Computed values

Compound  Case  Theory  Remark  Height of the Fermi level above the top of the valence band at 3×10¹³ holes per square centimeter [meV]  Height of the Fermi level above the top of the valence band at 1×10¹³ holes per square centimeter [meV]  Height of the Fermi level above the top of the valence band at 0.3×10¹³ holes per square centimeter [meV]  EF − E_CBM at an electron doping of 0.3×10¹³ cm⁻² [meV]  EF − E_CBM at an electron doping of 1×10¹³ cm⁻² [meV]  EF − E_CBM at an electron doping of 3×10¹³ cm⁻² [meV]
R-stacked bilayer H-MoTe2 in the AbA BcB configuration  planes listed from the bottom, A/B/C for anions, doped via symmetric top and back gates, Fermi-Dirac smearing of 300 K, atomic coordinates frozen  r2SCAN+rVV10  not checked against measurements; rough if the carriers fill a light pocket  -1  28  57  -54  -26  0
a 4-layer stack of MoSe2 in AbA BcB CaC AbA stacking  sites lettered from the bottom, anions in capitals, doped by two symmetric gates, carriers at 300 K, atoms held fixed  r2SCAN+rVV10  not checked against measurements; rough if the carriers fill a light pocket  -61  -11  29  -72  -39  -10